Calculated properties

Formula  Space group  System  Theory  Result
AuSbAsCl  P3m1  at 2 GPa  LDA  D(E) averaged from about 0.4 eV below to about 0.4 eV above E$_{F}$ 0.432 states/eV per atom
Nb$_{2}$ZrTiO$_{8}$  Pmm2, no. 25  -  PBEsol  formation enthalpy -2.86 eV/atom
KLaTi$_{2}$O$_{6}$  P4/mmm, no. 123  -  GW (G0W0@PBEsol)  calculated bandgap energy 3.41 eV
R-Nb$_{2}$O$_{5}$  -  (001) in-plane biaxial strain of +2%  LDA  E$_{strain}$ 15.02 meV/atom; half-trace of the in-plane stress tensor (compression negative) 8.688 GPa